First-principles data

Compound; Space group; Case; Theory; Volume [Å3/atom]
Ba2Cu2STeSe; Cm, #8; (001) in-plane biaxial strain of +1%; DFT-HSE06; 27
Pb5Se4Te; C2/m, #12; -; SevenNet-0 (machine-learned potential); 31